Calculated properties

With PBEsol, we obtain for the (010) surface plane of InGaP₂ (Cm) (8.0 Å film) an electron affinity of 4.1 eV. With r²SCAN, we obtain for Bi₄As₃ (R3̄m) (remark: doubtful) a density of states within about 0.4 eV of the Fermi level of 0.509 states/eV per atom. With r²SCAN, we obtain for the (101̄0) surface plane of ThPtAl (P6̄2m) (6.2 Å film) a density of states within about 0.2 eV of the Fermi level of 0.932 states/eV per atom. Calculations on the (010) surface of AgZnGaSe3 (Cm) (4.0 Å film) with N12-SX (remark: doubtful: this k-mesh is coarse for a metal) yield an electron affinity of 3.1 eV.